Calculated properties

Calculations on Ga-site Sc (ScGa) in GaP (charge 0, atom: P with 3 Ga at 2.35 Å and 1 Sc at 2.51 Å, 2.5 Å from the defect) with r²SCAN ΔSCF (remark: such values missed their lab check, which had only other elements; one k-point can split like atoms by about 0.3 eV) yield a binding-energy shift of the P 2p photoemission peak from its position in the defect-free material of -0.41 eV, an initial-state contribution to the P 2p core-level shift relative to the perfect crystal of -0.49 eV and a ΔE<sub>B</sub>(P 2p) due to final-state effects (vs. the pristine host) of 0.08 eV.